orthorhombic LiNaB2F8 in Amm2, No. 38, -1% biaxial strain in the (010) plane; HSE06@PBE; theoretical smallest direct gap 10.80 eV
rhombohedral Al3Ga5P4As4 in R3m, No. 160, +1% biaxial strain in the (10-10) plane; GGA-PBEsol; volume 21.8 Å³/atom
delafossite AgScO2; PET-OMAD-S (machine-learned potential); volume 13.5 Å³/atom
orthorhombic SiGeO4 in Cmmm, No. 65, +3% uniaxial strain along [001]; WC; theoretical smallest direct gap 2.313 eV
monoclinic PtRuGeSi in P21, No. 4, -2.25% biaxial strain in the (010) plane; MACE-MPA-0+D3(BJ) (machine-learned potential); energy relative to the unstrained cell 10.11 meV/atom; mean in-plane stress, positive in tension -5.050 GPa
orthorhombic AgSe in Pnma, No. 62, on the lattice of AgTe; GGA-PBE; mean distance to the nearest neighbour 2.553 Å; mean distance from the Se site to its first shell of neighbours 2.870 Å
AlN (aluminum nitride), 2D sheet, -1.6% biaxial strain in its plane; GGA-PBE; electron affinity 2.30 eV
Mg3As2 in Pn-3m, +2.4% biaxial strain in the (001) plane, other dimensions held; r2SCAN meta-GGA; lowest optical phonon at the zone centre (negative if imaginary) 13.19 cm⁻¹